{"formula": "Zr2PtAl3", "sg": "P3m1", "xc": "PBEsol", "calculated band gap Eg [eV]": 0.0}
{"formula": "magnesium zinc oxide Mg3ZnO4", "sg": "Pm-3m", "xc": "HSEsol", "calculated band gap Eg [eV]": 4.1}